Calculated properties

When Pb2Ga2Te5 (space group P-3m1) is calculated with r²SCAN+SOC (remark: doubtful), the DOS at the Fermi level is 0.363 states/eV per atom.
We ran GGA-PBEsol on MgKP (space group P4/nmm, #129) (-4.5% (110) biaxial strain) and found that its energy relative to the unstrained structure is 27.27 meV per atom and its avg. in-plane stress (+ = tension) is -4.346 GPa.
When WSSe (space group Pm, #6) (-1.2% (001) biaxial strain) is calculated with PET-MAD-S 1.6+D3(BJ) (machine-learned potential), the V/N is 19.0 Å³ per atom.
When Sn<sub>2</sub>Ge<sub>2</sub>STe<sub>3</sub> (space group Cm, #8) is calculated with LDA, the computed smallest direct gap is 0.514 eV.
We ran r²SCAN on ordered Mg<sub>0.75</sub>Zn<sub>0.25</sub>Se (space group P4/mmm, #123) and found that its electron band mass is 0.27 m0.
When TaAlPb<sub>2</sub>O<sub>6</sub> (space group P4/mmm, #123) is calculated with HSE06@PBE, the computed electronic band gap is 2.91 eV.
When CuTi (space group P-6m2, #187) (ε<sub>biax</sub> = -2.4% in the (0001) plane, all other strains zero) is calculated with GGA-PBEsol (remark: without LO-TO splitting), the top zone-centre optical mode is 270 cm⁻¹.
When PdPt<sub>3</sub>Si<sub>4</sub> (space group Pm, #6) (-1.2% (100) biaxial strain) is calculated with GGA-PBE, the V/N is 15.2 Å³ per atom.